First-principles data

At the DD-PBE0 on HSE06 geometries level, the point defect Ge_{Al} in α-aluminium oxide (space group R-3c, #167) (charge -2, spin 1/2, about C3 symmetry, nucleus: Al with 6 O at 1.87 to 2.06 Å, 2.94 Å from the atom with the most spin) (remark: this charge is never the stable one) shows a quadrupole coupling eQVzz/h of ²⁷Al of 4.18 MHz and a net spin on the atom (in its Voronoi cell) of 0.063 electrons.